{"formula": "metal–ferroelectric–metal stack (P4mm PbTiO3 (001) film, RhAl (001) electrodes with Rh termination, short-circuited)", "case": "16 cation planes thick, ending in TiO2 below and PbO above, CsCl-type RhAl strained to fit the film, abrupt single-domain model, polarized away from the top interface, at the interface that the polarization points away from", "xc": "r2SCAN+rVV10", "remark": "not checked against measurements; the electrode is strained by up to 7.8%", "distance between the film's outermost cation plane and the first electrode plane [Å]": 2.54, "electrode rumpling (first atomic layer) [Å]": 0.19, "electrode Bader charge (half nearest the interface) [e/nm²]": 1.39, "⟨q_Bader⟩ of the film's outermost O atoms [e]": -1.14, "z(outermost O) − z(outermost cations) in the film (z pointing outward) [Å]": 0.44}
{"formula": "gas-phase reaction HfCp2Cl2 + HOSiH2OSiH2OH → Hf(OSiH2OSiH2OH)Cp2Cl + HCl", "case": "path: proton relay through the neighboring OH; second reactant: a molecular model of a pair of neighbouring silanols; surface modeled: silica", "xc": "transition-state theory with Eckart tunneling on ωB97M-V//ωB97X-D3(BJ)", "remark": "not checked against measurements; the direct proton transfer may be lower", "log10(k_∞/cm³ molecule⁻¹ s⁻¹) at 100 °C": -19.6, "log10(k_∞/cm³ molecule⁻¹ s⁻¹) at 200 °C": -19.2, "log10(k_∞/cm³ molecule⁻¹ s⁻¹) at 300 °C": -18.9, "log10(k_∞/cm³ molecule⁻¹ s⁻¹) at 400 °C": -18.7}
{"formula": "loss of one H atom from adsorbed CH3CN to the Co/Si-terminated CoSi(100) surface, leaving CH2CN* and H*", "xc": "harmonic transition-state theory on r2SCAN+rVV10//rev-vdW-DF2", "remark": "the same calculation in rev-vdW-DF2 missed its lab check on barriers; the slab's lower magnetic state isn't used", "log10 of the forward rate constant in s⁻¹ at 200 °C": 1.3, "log10 of the forward rate constant in s⁻¹ at 300 °C": 3.3, "log10 of the forward rate constant in s⁻¹ at 400 °C": 4.7, "base-10 logarithm of the per-site reverse rate constant in s⁻¹ at 300 °C and unit coverages": 8.0, "log10 of the reaction probability per incident gas molecule at 300 °C": -0.5}
{"formula": "a-SiN:H with 20 at.% H (Si44N62H26 model)", "case": "reaction Si-N + CH3OH → Si-OCH3 + H-N of one molecule with one Si-N bond, at one 1.74 Å bond picked as typical, with the attacked Si bonded to 1 H and 3 N, and the leaving N to 3 Si at angles of 111° and 126° to the bond", "xc": "PBE0-D3(BJ) on r2SCAN+rVV10 geometries", "remark": "not checked against measurements; the glass is a bond-switching model", "energy of the molecular precursor state relative to the gas-phase molecule plus the empty glass [eV]": 1.21}